Calculations on the reaction [C4H9S]* + InMe3 → Me* + [C4H9S]InMe2 (InMe3 = trimethylindium) at a full inhibitor layer of butanethiol (bound by BuSH + OH* → C4H9S* + H2O; 3.3 per nm²), less one molecule per cell, on OH-terminated amorphous HfO2 (6.7 OH nm⁻²) (surface cell area 1.19 nm², p = 10 Pa) with transition-state theory on r2SCAN+rVV10 (remark: not checked against measurements; no saddle was found; one patch of a glass that a learned potential made; the products lie above the transition state; with estimated vibrations) yield a log10 of the net rate per site in s⁻¹, ignoring competing reactions (150 °C) of -14.9, a log10 of the net rate per site in s⁻¹, ignoring competing reactions (250 °C) of -11.0 and a log10 of the net rate per site in s⁻¹, ignoring competing reactions (350 °C) of -8.3.